DFT results

Within r²SCAN+SOC, the (10-11) surface of Ir3Cu2 (R-3m) (9.2 Å film) (remark: doubtful: it includes the strain energy of another functional's geometry) is found to have a surface energy of 2.56 J/m².

a (110)-oriented tetragonal CoIrGe2 surface (P4/mmm) (8.2 Å thick layer) was studied in LDA (remark: doubtful: it includes the strain energy of another functional's geometry), where its surface energy equals 1.08 J/m².